First-principles data

optPBE-vdW run on MgCu2-type Ni2Sc finished: wavenumber of the lowest-lying optical phonon at the Brillouin zone centre (negative if imaginary) = 97.09 cm-1
PET-OMat-S (machine-learned potential) run on Co3Sc2Sn2 [R3m] finished: bulk modulus K = 117 GPa
LDA run on carbon dioxide [P4_2/mnm] finished: wavenumber of the lowest-lying optical phonon at the Brillouin zone centre (negative if imaginary) = 119.3 cm-1
HSE run on AlPd5 [P4/mmm] (remark: doubtful: it includes the strain energy of another functional's geometry) finished: E_form = -0.5 eV per atom
GGA-PBEsol run on BiIn2PbZr12 [Fm-3] finished: E_form = -0.3 eV per atom
GGA-PBEsol run on O6Sr2TaZr [Fm-3m] (remark: without LO-TO splitting) finished: highest-frequency Γ mode without LO–TO splitting = 822 cm-1
rSCAN run on MnS4Y2 [Fd-3m], +3% uniaxial strain along [001] finished: magnetization M = 0.7 μ_B/atom
DSH run on C12H24N2Se2 [P-1] finished: computed smallest direct gap = 4.139 eV
HSE run on Ni5Pt7 [Pmm2], -1% biaxial strain in the (010) plane finished: computed energy band gap = 0.0 eV
r²SCAN run on niobium diselenide [I4_1/a] finished: density = 5.847 g cm⁻³, mean nearest-neighbour (NN) spacing = 2.495 Å, a-axis lattice constant = 17.76 Å, c = 7.227 Å, average distance from the Se site to its 3 nearest neighbors = 2.608 Å; vs experiment: NbSe2 (P63/mmc): density = 6.3 g/cm³
r²SCAN run on lithium ruthenate [C2/m] (remark: doubtful: a label or description may not fit the structure that was computed) finished: relative energy E_rel (reference: Immm ordering) = 20.98 meV per atom
r²SCAN run on Co3FeGe [Cmcm] finished: average volume per atom = 11 Å^3/atom
TM run on ordered BaS0.25Se0.75 [Cmmm] finished: harmonic mean of the directional hole effective masses = 0.535 m_0
GGA-PBEsol run on Bi4CuIn2Ni [P3m1], on the lattice of AuCuIn2Bi4 finished: computed energy band gap = 0.0 eV
r²SCAN run on Co2Fe3Mn [P-3m1] finished: density of states within about 0.2 eV of the Fermi energy = 0.672 states/eV per atom, spin polarization near the Fermi level = -58.49 %, maximum local spin moment = 3.186 Bohr magnetons
r2SCAN-L run on Al6Cu2MoNb3 [P3m1] finished: density of states within about 0.4 eV of the Fermi energy = 0.337 states/eV per atom
PET-OMat-S (machine-learned potential) run on CdCu7 [Fm-3m], +0.75% uniaxial strain along [001] finished: average volume per atom = 13 Å^3/atom
r2SCAN+D3(BJ) run on Al6Te2Se3S [P3m1] finished: E_form = -0.7 eV per atom
r2SCAN+rVV10 run on C5FeS5 [C2/c], at 4 GPa finished: distance from iron to the furthest atom in its first coordination sphere = 1.778 Å, ΔV/V = -20.59 %
SevenNet-0 (machine-learned potential) run on Pt2SmZn2 [P4/mmm] (remark: doubtful: it relaxed to a cell whose proportions differ from the given one's by over 8%) finished: average volume per atom = 19 Å^3/atom
HSE run on Ge3Si2C3 [P-6m2] finished: computed energy band gap = 0.4 eV
r2SCAN+D3(BJ) run on zinc thiogallate [P-3m1], at 4 GPa finished: electron effective mass = 0.45 m_0
GGA-PBEsol run on ordered Ta0.5Nb0.5N [Imm2], -2% biaxial strain in the (001) plane finished: distance from nitrogen to the furthest atom in its first coordination sphere = 2.250 Å, strain component in the direction normal to (001) = 0.980 %
PET-MAD-S 1.6 (machine-learned potential) run on KCaClBr2 [Cmcm] finished: Voigt–Reuss–Hill shear modulus = 12.77 GPa, polycrystalline Young's modulus (Hill) = 32.09 GPa, Poisson's ratio νH in the Hill approximation = 0.256, longitudinal wave speed cL in a polycrystal = 3.628 km s⁻¹, vt (polycrystal) = 2.077 km s⁻¹, Debye temperature from elastic constants = 219.2 K